Task: estimate the GGA-PBEsol result for BaIrGeO6 [P312, trigonal] (remark: not the ground state; doubtful).
Answer: C44 33.22 GPa, polycrystalline Poisson's ratio ν (Hill average) 0.333, v_L (polycrystal) 4.844 km/s, speed of sound (shear waves, polycrystal) 2.424 km/s and Θ_D (elastic) 332.5 K

Q: What does EAM (force field) give for intermetallic Ti5Ta [P-62m, hexagonal] (remark: doubtful: the cell is unstable against strain in DFT)?
A: The C44 is 32.80 GPa, the polycrystalline Poisson's ratio ν (Hill average) is 0.368, the v_L (polycrystal) is 4.818 km/s, the speed of sound (shear waves, polycrystal) is 2.202 km/s and the Θ_D (elastic) is 283.1 K.

Q: What does SevenNet-0 (machine-learned potential) give for Zr3Ti3SiAs2 [P-62m, hexagonal]?
A: The C44 is 33.38 GPa, the polycrystalline Poisson's ratio ν (Hill average) is 0.391, the v_L (polycrystal) is 5.145 km/s, the speed of sound (shear waves, polycrystal) is 2.176 km/s and the Θ_D (elastic) is 279.8 K.

Task: estimate the EAM (force field) result for WAu4 [R-3m].
Answer: C44 23.01 GPa, polycrystalline Poisson's ratio ν (Hill average) 0.413, v_L (polycrystal) 3.326 km/s, speed of sound (shear waves, polycrystal) 1.280 km/s and Θ_D (elastic) 167.4 K